DFT results

According to PBEsol+DMFT, CuFe<sub>2</sub>InS<sub>4</sub> (I-42m) (on the lattice of InCuFe2Se4) has a highest long-lived on-site d-electron moment in the paramagnetic (PM) phase of 3.337 Bohr magnetons and a largest instantaneous d-shell moment m<sub>inst</sub> of 3.409 Bohr magnetons.

At the DFT-r2SCAN level, Ba<sub>3</sub>HfMn<sub>2</sub>O<sub>9</sub> (P-3m1) (+3% shear strain between [0001] and [11-20]) (remark: doubtful) shows a directionally averaged hole effective mass (harmonic mean) of 1.347 m_e.

At the DFT-r2SCAN level, NaBaCdBi (F-43m) shows an average electron effective mass of 0.17 m_e.

According to MACE-MPA-0 (machine-learned potential), AgPt<sub>2</sub>Rh<sub>4</sub>Ru (R-3m) (remark: without LO-TO splitting) has a highest-frequency Γ mode without LO–TO splitting of 168 cm-1.

At the DFT-PBEsol level, AgAuLa<sub>2</sub>Sn<sub>4</sub> (Amm2) (on the lattice of La2AgAuGa4) shows a mean density of states in a window of roughly ±0.2 eV centred on E<sub>F</sub> of 0.456 states/eV per atom.

At the DFT-r2SCAN level, a sheet of InSe shows an average two-dimensional elastic modulus E<sub>2D</sub> of 53.43 N/m.

At the SCAN level, 1T-Te<sub>2</sub>Zr shows a mean density of states in a window of roughly ±0.2 eV centred on E<sub>F</sub> of 0.228 states/eV per atom and a Fermi velocity averaged over the Fermi surface of 3.973 10⁵ m/s.

At the DFT-HSE06 level, CoF<sub>6</sub>W (R-3) (on the lattice of CoCrF6) shows a calculated band-gap energy of 1.92 eV.